Computed values

nickel nitride (Ni$_3$N) (P6$_3$22); DFT-r2SCAN; ħω_p 3.03 eV; rms band velocity at the Fermi level 2.49 ×10⁵ m/s; electrical resistivity times electron MFP 14.7 ×10⁻¹⁶ Ω m²; lowest free-carrier plasma energy 2.56 eV; largest principal value of ω$_p$ 3.81 eV; ρ × λ (best axis) 9.62 ×10⁻¹⁶ Ω m²
RuRhInSn (Pmmm); DFT-r2SCAN; ħω_p 4.22 eV; rms band velocity at the Fermi level 5.53 ×10⁵ m/s; electrical resistivity times electron MFP 18.1 ×10⁻¹⁶ Ω m²; lowest free-carrier plasma energy 3.87 eV; largest principal value of ω$_p$ 4.46 eV; ρ × λ (best axis) 16.9 ×10⁻¹⁶ Ω m²
CaMgGa (Pmmn); DFT-r2SCAN; ħω_p 4.15 eV; rms band velocity at the Fermi level 6.28 ×10⁵ m/s; electrical resistivity times electron MFP 19.6 ×10⁻¹⁶ Ω m²; lowest free-carrier plasma energy 1.57 eV; largest principal value of ω$_p$ 5.74 eV; ρ × λ (best axis) 11.8 ×10⁻¹⁶ Ω m²
K$_2$U$_2$NpS$_6$ (C2/m); r²SCAN+rVV10; ħω_p 0.37 eV; rms band velocity at the Fermi level 1.14 ×10⁵ m/s; electrical resistivity times electron MFP 502 ×10⁻¹⁶ Ω m²; lowest free-carrier plasma energy 0.05 eV; largest principal value of ω$_p$ 0.55 eV; ρ × λ (best axis) 252 ×10⁻¹⁶ Ω m²
CaLa$_2$Y$_2$ (R-3m); DFT-r2SCAN; ħω_p 2.36 eV; rms band velocity at the Fermi level 2.56 ×10⁵ m/s; electrical resistivity times electron MFP 24.6 ×10⁻¹⁶ Ω m²; lowest free-carrier plasma energy 2.21 eV; largest principal value of ω$_p$ 2.44 eV; ρ × λ (best axis) 22.5 ×10⁻¹⁶ Ω m²
Fe$_2$PtAu (Pmmm); DFT-r2SCAN; ħω_p 6.36 eV; rms band velocity at the Fermi level 6.78 ×10⁵ m/s; electrical resistivity times electron MFP 10.3 ×10⁻¹⁶ Ω m²; lowest free-carrier plasma energy 5.88 eV; largest principal value of ω$_p$ 6.62 eV; ρ × λ (best axis) 8.43 ×10⁻¹⁶ Ω m²
Sr$_2$CeTi$_2$O$_7$ (I4/mmm); r²SCAN+U; ħω_p 1.44 eV; rms band velocity at the Fermi level 2.24 ×10⁵ m/s; electrical resistivity times electron MFP 73.7 ×10⁻¹⁶ Ω m²; lowest free-carrier plasma energy 0.01 eV; largest principal value of ω$_p$ 1.77 eV; ρ × λ (best axis) 49.1 ×10⁻¹⁶ Ω m²
MoFe$_5$ (F-43m); DFT-r2SCAN; ħω_p 3.27 eV; rms band velocity at the Fermi level 2.20 ×10⁵ m/s; electrical resistivity times electron MFP 11.4 ×10⁻¹⁶ Ω m²; spin polarization of the current 17 %
Cr$_2$FeIr$_9$ (P4/mmm); DFT-r2SCAN; ħω_p 5.20 eV; rms band velocity at the Fermi level 4.27 ×10⁵ m/s; electrical resistivity times electron MFP 9.12 ×10⁻¹⁶ Ω m²; lowest free-carrier plasma energy 4.38 eV; largest principal value of ω$_p$ 5.56 eV; ρ × λ (best axis) 7.96 ×10⁻¹⁶ Ω m²
VWMo$_2$ (P4/mmm); DFT-r2SCAN; ħω_p 6.98 eV; rms band velocity at the Fermi level 8.18 ×10⁵ m/s; electrical resistivity times electron MFP 8.84 ×10⁻¹⁶ Ω m²; lowest free-carrier plasma energy 6.97 eV; largest principal value of ω$_p$ 7.01 eV; ρ × λ (best axis) 8.83 ×10⁻¹⁶ Ω m²
Y$_6$Ag$_2$C (P2$_1$/c); DFT-r2SCAN; ħω_p 1.71 eV; rms band velocity at the Fermi level 1.67 ×10⁵ m/s; electrical resistivity times electron MFP 31.0 ×10⁻¹⁶ Ω m²; lowest free-carrier plasma energy 1.56 eV; largest principal value of ω$_p$ 1.79 eV; ρ × λ (best axis) 26.4 ×10⁻¹⁶ Ω m²
HfNiAuAl (P-3m1); DFT-r2SCAN; ħω_p 3.47 eV; rms band velocity at the Fermi level 4.17 ×10⁵ m/s; electrical resistivity times electron MFP 18.6 ×10⁻¹⁶ Ω m²; lowest free-carrier plasma energy 2.31 eV; largest principal value of ω$_p$ 3.92 eV; ρ × λ (best axis) 15.5 ×10⁻¹⁶ Ω m²